{"compound": "Hf2TiRu3Al6", "space_group": "Imm2", "method": "PET-MAD-S 1.6 (machine-learned potential)", "ΔHf [eV per atom]": -0.6}
{"compound": "orthorhombic ordered CdSe0.5Te0.5", "space_group": "Pmmn, orthorhombic", "method": "SevenNet-l3i5 (machine-learned potential)", "ΔHf [eV per atom]": -0.4}
{"compound": "cubic GaTi7N2", "space_group": "Fm-3m, cubic", "method": "SevenNet-0 (machine-learned potential)", "ΔHf [eV per atom]": -0.9}
{"compound": "cubic Al4P3N", "space_group": "P-43m, cubic", "method": "PET-MAD-S 1.6 (machine-learned potential)", "ΔHf [eV per atom]": -0.8}
{"compound": "orthorhombic Cu3Si", "space_group": "Cmmm, orthorhombic", "method": "MACE-MPA-0 (machine-learned potential)", "remark": "doubtful: it relaxed to a cell whose proportions differ from the given one's by over 8%", "ΔHf [eV per atom]": 0.0, "experiment": "Cu3Si (phase not stated): formation enthalpy = -13.6 kJ/mol, or -0.0352 eV/atom"}
{"compound": "BeZnSn2P2As2", "space_group": "P1", "method": "r²SCAN", "ΔHf [eV per atom]": -0.3}
{"compound": "monoclinic PdKRb2Cl5F", "space_group": "Cm, monoclinic", "method": "r2SCAN+SOC", "ΔHf [eV per atom]": -1.7}
{"compound": "rhombohedral AgSr2NaCl6", "space_group": "R3, rhombohedral", "method": "vdW-DF2", "ΔHf [eV per atom]": -2.2}
{"compound": "orthorhombic RuMo", "space_group": "Pmma, orthorhombic", "method": "PET-OMAD-S (machine-learned potential)", "ΔHf [eV per atom]": 0.0}
{"compound": "monoclinic MgGeP2O8", "space_group": "C2/m, monoclinic", "method": "r2SCAN+D3(BJ)", "ΔHf [eV per atom]": -2.4}
{"compound": "monoclinic ordered CeCoSi1.5Ge1.5", "space_group": "C2, monoclinic", "method": "SOGGA11", "ΔHf [eV per atom]": -0.6}
{"compound": "tetragonal Co5Rh", "space_group": "P4/mmm, tetragonal", "method": "HSE", "ΔHf [eV per atom]": -0.2}
{"compound": "tetragonal Ir2SrAs2", "space_group": "I4/mmm, tetragonal", "method": "GGA-PBEsol", "ΔHf [eV per atom]": -0.6}
{"compound": "trigonal ZrBaAs2O8", "space_group": "P-3, trigonal", "method": "r²SCAN", "ΔHf [eV per atom]": -2.4}
{"compound": "orthorhombic ordered TaMo0.5W1.5", "space_group": "Cmmm, orthorhombic", "method": "SOGGA11", "ΔHf [eV per atom]": -0.1}
{"compound": "orthorhombic ordered Na0.5Li0.5MgBN2", "space_group": "C222, orthorhombic", "method": "RPA@r2SCAN", "ΔHf [eV per atom]": -0.9}
{"compound": "RbKNaRhH6", "space_group": "P3m1", "method": "HSE", "ΔHf [eV per atom]": -0.4}
{"compound": "tetragonal Mo2Ta3", "space_group": "I4/mmm, tetragonal", "method": "HSE", "ΔHf [eV per atom]": -0.2}
{"compound": "tetragonal MgCu2GeTe4", "space_group": "I-4, tetragonal", "method": "PET-MAD-S 1.6 (machine-learned potential)", "ΔHf [eV per atom]": -0.3}
{"compound": "hexagonal AcRbTe2", "space_group": "P63/mmc, hexagonal", "method": "PBEsol+SOC", "remark": "doubtful: it includes the strain energy of another functional's geometry", "ΔHf [eV per atom]": -1.4}
{"compound": "rhombohedral AlCdAsSe", "space_group": "R3m, rhombohedral", "method": "PBEsol+D3(BJ)", "ΔHf [eV per atom]": -0.4}
{"compound": "inverse perovskite SnSr3O", "method": "r²SCAN", "ΔHf [eV per atom]": -1.7}
{"compound": "Au6InSn", "space_group": "Fm-3m", "method": "MS2", "ΔHf [eV per atom]": -0.1}
{"compound": "HfTi3N2", "space_group": "Imma", "method": "r2SCAN+SOC", "ΔHf [eV per atom]": -1.4}